Computed values

compound & space group & system & theory & remark & result \\
\hline
B-Nb2O5 & C2/c, no. 15 & Sb on the Nb site & DD-RSH-CAM & this charge state isn't settled & minimum Sb–O interatomic distance in charge state -2 1.94 Å; displacement of Sb from the lattice site in charge state -2 0.15 Å \\
β-Si3N4 & P63/m, no. 176 & H on the N site, at the 2c position, 3 × Si at ⟨d⟩ = 1.73 Å & DD-RSH-CAM & - & minimum H–Si interatomic distance in charge state +2 1.77 Å; displacement of H from the lattice site in charge state +2 0.32 Å; minimum H–Si interatomic distance in charge state 0 1.42 Å; displacement of H from the lattice site in charge state 0 0.71 Å; minimum H–Si interatomic distance in charge state -2 1.57 Å; displacement of H from the lattice site in charge state -2 1.25 Å \\
the reaction SiH3N(CH3)2* → N(CH3)2* + SiH3* on Si-terminated MnP-type RhSi(011) (axes b < a < c) & - & - & RPBE//rev-vdW-DF2 & not checked against measurements & reaction energy E_rxn, non-interacting separate adsorbates -0.37 eV \\
H-covered Si(111) & - & reaction H* + H* → H2(g) (recombinative desorption) at two neighbouring top atoms (Ge-H and Ge-H), 1.15 nm² cell & rev-vdW-DF2//r2SCAN+rVV10 & r2SCAN+rVV10 missed its lab check on barriers & activation energy Ea 1.57 eV; reverse activation barrier measured from the adsorbed final state -0.03 eV; overall activation energy, largest rise from any state to a later one, with desorption included 1.66 eV \\